Computed values

Task: estimate the r2SCAN meta-GGA result for Ca2AuBi in No. 225 (ε_biax = -1.5% in the (001) plane).
Answer: lowest ω_opt(Γ) (< 0 if imaginary) 35.32 cm⁻¹

Q: What does DFT (PBEsol) give for rock-salt lead monoselenide in No. 225 (-3.6% uniaxial deformation along [111], cell otherwise fixed)?
A: The lowest ω_opt(Γ) (< 0 if imaginary) is 64.81 cm⁻¹.

Task: estimate the PET-MAD-S 1.6 (machine-learned potential) result for Li2AgCl3 in No. 71.
Answer: lowest ω_opt(Γ) (< 0 if imaginary) -95.38 cm⁻¹

Q: What does CHGNet 0.3.0 (machine-learned potential) give for niobium gallium carbide MAX phase in No. 194 ((10-10)-plane biaxial strain: +2.4%, cell clamped out of plane)?
A: The lowest ω_opt(Γ) (< 0 if imaginary) is 31.85 cm⁻¹.

Q: What does r²SCAN+D3(BJ) give for C3FN in No. 11?
A: The lowest ω_opt(Γ) (< 0 if imaginary) is 59.13 cm⁻¹.

Task: estimate the r²SCAN+D3(BJ) result for InSiS3 in No. 162 (ε_biax = +1% in the (0001) plane).
Answer: lowest ω_opt(Γ) (< 0 if imaginary) 57.35 cm⁻¹

Q: What does PET-OMat-S (machine-learned potential) give for Cu2HgPbS4 in I-42m (+2% biaxial strain in the (001) plane)?
A: The lowest ω_opt(Γ) (< 0 if imaginary) is 46.78 cm⁻¹.

Q: What does HSE06 hybrid DFT give for CrIr5 in No. 65?
A: The lowest ω_opt(Γ) (< 0 if imaginary) is 117.6 cm⁻¹.

Q: What does DFT (PBEsol) give for LiSrSb in No. 129?
A: The lowest ω_opt(Γ) (< 0 if imaginary) is 73.28 cm⁻¹.

Q: What does PET-MAD-S 1.6 (machine-learned potential) give for HfRu2B2 in No. 139 (at a pressure of 8 GPa)?
A: The lowest ω_opt(Γ) (< 0 if imaginary) is 116.1 cm⁻¹.

Q: What does SevenNet-0 (machine-learned potential) give for Ca2IrO3 in No. 71?
A: The lowest ω_opt(Γ) (< 0 if imaginary) is 73.73 cm⁻¹.

Q: What does MACE-MPA-0 (machine-learned potential) give for CoNiGe4 in R-3m (at 2.5 GPa)?
A: The lowest ω_opt(Γ) (< 0 if imaginary) is 71.16 cm⁻¹.